DFT results

Calculations on F at the Σ3 (112) coherent twin (symmetric tilt about [1-10]) in bcc Mo (number of solute atoms per unit GB area = 1.37 nm⁻²) with r2SCAN meta-GGA (remark: this method missed its lab check) yield a segregation energy from its most stable site in bulk Mo (negative if bound) (most stable site) of -0.98 eV.